Simulation summary

compound, space group, case, theory, remark, result
NaAgO, "Cmme, no. 67", -, HSE06 hybrid DFT, -, calculated max. energy gap near EF 2.072 eV; calculated gap between the highest occupied and lowest unoccupied levels 2.072 eV
W4Mo3, "C2/m, no. 12", "point defect Va_{W}⁰ (next to 3 Mo and 5 W), 28-atom cell, Mo-rich growth conditions", r2SCAN meta-GGA, -, E_f 3.5 eV
La4NS3Cl3, "P63mc, no. 186", "point defect P_{N}, 1/4 substitution", r2SCAN meta-GGA, -, unit-cell edge length a 9.569 angstrom; length of lattice vector c 7.093 angstrom; mean distance between the dopant and its 4 nearest neighbours 2.644 angstrom; per-atom volume change ΔV/V0 3.314 %
Y6NiSiGe, "P-6, no. 174", -, r2SCAN meta-GGA, -, incompressibility 64 GPa
orthorhombic NiGe, Pnma, -, DFT (PBEsol), -, density of states within about 0.2 eV of the Fermi energy 0.297 states/eV per atom
B2 nickel monoaluminide, "Pm-3m, no. 221", "point defect Re_{Ni}, 1/16 substitution", r2SCAN meta-GGA, -, density of states within about 0.4 eV of the Fermi energy 0.461 states/eV per atom
Hf2Ti2NiPd, "Pmn21, no. 31", -, HSE06 hybrid DFT, doubtful: it includes the strain energy of another functional's geometry, mixing energy relative to HfTiNi and HfTiPd in the Pnma structure 9.022 meV per atom
ordered Si0.5Ge0.5, "P1, no. 1", "point defect Va_{Si}⁰ (site 1 of 7), 28-atom cell, Ge-rich growth conditions", r²SCAN+rVV10, doubtful: it includes the strain energy of another functional's geometry, E_f 3.2 eV
NbWS3Se, -, isolated sheet, r2SCAN meta-GGA, doubtful, electron work function 6.0 eV
Rb2NiBr4Cl2, "I4/mmm, no. 139", "(101) slab, 17.3 Å thick", r2SCAN meta-GGA, -, mean nearest-neighbor separation 2.586 angstrom; slab thickness between the outermost nuclei 14.65 angstrom; shortest interatomic distance 2.225 angstrom
Cu2ZnSiS4, Pmn21, "Ni substituting for Cu, 1 in 8", DFT (PBEsol), -, total magnetic moment per cell 1 μB; max. atomic spin moment ms 0.617 μB
TiRh4Al5, "P4/mmm, no. 123", "(110) slab, 4.2 Å thick", HISS, doubtful: it includes the strain energy of another functional's geometry, surface energy σ 2.2 J/m^2
YZrN2, "P4/mmm, no. 123", "point defect Zr_{Y}⁰, 32-atom host supercell", DFT (PBEsol), -, density of states within about 0.4 eV of the Fermi energy 0.252 states/eV per atom
VAlO3, "P21/m, no. 11", "(100) slab, 4.9 Å thick", DFT (PBEsol), not the ground state, max. atomic spin moment ms 1.257 μB
1T-platinum(IV) sulfide, -, "point defect Sb_{S}, 1/18 substitution", r²SCAN+D3(BJ), "doubtful: the k-mesh, or the interpolation on it, may be too coarse", length of lattice vector c 5.033 angstrom; per-atom volume change ΔV/V0 -0.883 %
TiNbMoCo, "Imm2, no. 44", "(010) slab, 4.3 Å thick", HSE06 hybrid DFT, -, calculated Eg 0.0 eV
Sr3V2AsO7, "Cm, no. 8", middle pair, r2SCAN meta-GGA, doubtful: the reference from which the result counts may be unsound, pair interaction energy E_int (negative values indicate attraction) -0.721 eV
Cs4RuO4, "I4/m, no. 87", "(100) slab, 8.5 Å thick", r2SCAN meta-GGA, not the ground state, max. atomic spin moment ms 1.119 μB
ordered PbS0.2Te0.8, "C2/m, no. 12", "point defect Cu_{i}⁰, supercell size: 30 atoms, reference: pure elements", MACE-MPA-0 (machine-learned potential), -, E_f 0.5 eV
Mo2Ir5Pt, "Amm2, no. 38", "point defect Va_{Ir}⁰ (site 2 of 3), 32-atom host supercell", HSE06 hybrid DFT, -, density of states within about 0.4 eV of the Fermi energy 0.551 states/eV per atom
In3P2As, "Pmm2, no. 25", -, PET-OMat-S (machine-learned potential), -, atomic volume 27 Å³ per atom
Cu2CdSiS4, "Pmn21, no. 31", "point defect Ta_{Cd}, 1/4 substitution", r2SCAN meta-GGA, -, total magnetic moment per cell 1 μB; max. atomic spin moment ms 0.556 μB
La2Se3, P21/m, "As substituting for Se (4-fold site), 1 in 24", r2SCAN meta-GGA, -, total magnetic moment per cell 1 μB; max. atomic spin moment ms 0.435 μB
CsCl-type ruthenium monoaluminide, -, -, OFR2, -, density of states within about 0.4 eV of the Fermi energy 0.758 states/eV per atom